- TlGdSe2 in R-3m: r2SCAN+rVV10 highest phonon frequency 195 cm-1, highest longitudinal phonon frequency at gamma 188 cm-1, mean phonon frequency 100 cm-1, Debye temperature of the mean phonon frequency 192 K, widest phonon gap 0 cm-1, zero point energy 18.6 meV/atom
- NaHSO4·H2O in Cc: r2SCAN meta-GGA highest phonon frequency 3632 cm-1, highest longitudinal phonon frequency at gamma 3632 cm-1, mean phonon frequency 827 cm-1, Debye temperature of the mean phonon frequency 1586 K, widest phonon gap 1308 cm-1, zero point energy 153.8 meV/atom
- Sc2In in P63/mmc: r2SCAN meta-GGA highest phonon frequency 244 cm-1, mean phonon frequency 146 cm-1, Debye temperature of the mean phonon frequency 279 K, widest phonon gap 8 cm-1, zero point energy 27.1 meV/atom, isochoric specific heat at 298 K 0.349 J/(g K)
- monoclinic praseodymium scandium borate: r2SCAN meta-GGA highest phonon frequency 1427 cm-1, highest longitudinal phonon frequency at gamma 1427 cm-1, mean phonon frequency 524 cm-1, Debye temperature of the mean phonon frequency 1004 K, widest phonon gap 218 cm-1, zero point energy 97.4 meV/atom
- KPO2NH in R-3: r2SCAN meta-GGA highest phonon frequency 3326 cm-1, highest longitudinal phonon frequency at gamma 3326 cm-1, mean phonon frequency 679 cm-1, Debye temperature of the mean phonon frequency 1303 K, widest phonon gap 1889 cm-1, zero point energy 126.3 meV/atom
- YPaS4 in C2/m: r2SCAN+rVV10 highest phonon frequency 354 cm-1, highest longitudinal phonon frequency at gamma 354 cm-1, mean phonon frequency 197 cm-1, Debye temperature of the mean phonon frequency 378 K, widest phonon gap 24 cm-1, zero point energy 36.6 meV/atom
- MgZn2-type SmRu2: r2SCAN meta-GGA highest phonon frequency 234 cm-1, mean phonon frequency 126 cm-1, Debye temperature of the mean phonon frequency 241 K, widest phonon gap 0 cm-1, zero point energy 23.4 meV/atom, isochoric specific heat at 298 K 0.205 J/(g K)
- Ga3O3(AsO4) in R3m: r2SCAN meta-GGA highest phonon frequency 1007 cm-1, highest longitudinal phonon frequency at gamma 1007 cm-1, mean phonon frequency 405 cm-1, Debye temperature of the mean phonon frequency 776 K, widest phonon gap 103 cm-1, zero point energy 75.3 meV/atom
- Ca2ZnSbAs in P21/m: r2SCAN+rVV10 highest phonon frequency 289 cm-1, highest longitudinal phonon frequency at gamma 289 cm-1, mean phonon frequency 141 cm-1, Debye temperature of the mean phonon frequency 271 K, widest phonon gap 30 cm-1, zero point energy 26.2 meV/atom
- Zr4O5N2 in I4cm: r2SCAN meta-GGA highest phonon frequency 767 cm-1, mean phonon frequency 377 cm-1, Debye temperature of the mean phonon frequency 724 K, widest phonon gap 15 cm-1, zero point energy 70.2 meV/atom, isochoric specific heat at 298 K 0.434 J/(g K)
- KNdSiS4 in P21: r2SCAN+rVV10 highest phonon frequency 597 cm-1, highest longitudinal phonon frequency at gamma 596 cm-1, mean phonon frequency 224 cm-1, Debye temperature of the mean phonon frequency 431 K, widest phonon gap 99 cm-1, zero point energy 41.8 meV/atom
- Ag2HgSiTe2Se2 in Fmm2: r2SCAN+rVV10 (remark: has imaginary modes; may be too low, without LO-TO splitting) highest phonon frequency 402 cm-1